DFT results

Ta3Nb3P2N4 in P1 was studied in DFT (PBEsol), where its formation energy referenced to the C2 phases of TaNbP₂ and TaNbN₂ equals 306.0 meV atom⁻¹.